Simulation summary

Compound & Symmetry & System & Method & Remark & Highest zone-center phonon [cm⁻¹] \\
\hline
Ti3AlB & Pm-3m & - & PBEsol & without LO-TO splitting & 722 \\
Al$_2$RhTi & P4/mmm, No. 123 & on the lattice of TiAgAl2 & MACE-MPA-0 (machine-learned potential) & without LO-TO splitting & 286 \\